NbPt9Ga2 intermetallic [No. 123] by r2SCAN → occupation n_4d per Nb atom 4.0, mean energy of the filled niobium 4d states measured from the Fermi level -4.12 eV, occupation n_5d per Pt atom 8.9, mean energy of the filled platinum 5d states measured from the Fermi level -3.70 eV, occupation n_4s per Ga atom 1.3, mean energy of the filled gallium 4s states measured from the Fermi level -7.06 eV